{"formula": "unsupported (101) nanosheet comprising 6 cationic layers of t-ZrO2 (P42/nmc)", "case": "a × b × c = 3.6 × 3.6 × 5.2 Å for indexing, unterminated, 1 Hf_Zr in a 45 Å² surface cell, dopants in the sub-surface cation layer", "xc": "r²SCAN+rVV10", "remark": "not checked against measurements", "mean effective coordination number (ECoN) of Hf": 6.8, "mean hafnium bond length ⟨d⟩ [Å]": 2.142, "average q_Bader(Hf) [e]": 2.67, "mean Δ(bond vector) far from dopants [Å]": 0.01}